First-principles data

crystal & functional & remark & substitution energy E_sub (Sn from solid α-Sn, Ti to solid Ti) [eV] & impurity segregation energy, E(this site) − E(same site type 3.8 Å deep) [eV] \\
\hline
Sn_Ti defect 1.1 Å beneath the Si/Ti-terminated (0001) surface of Ti5Si3 & BEEF-vdW on rescaled rev-vdW-DF2 geometries & the same calculation in rev-vdW-DF2 missed its lab check on pure metals; metastable, as a structure with a displaced host atom lies over 1 eV lower & 2.27 & -0.60 \\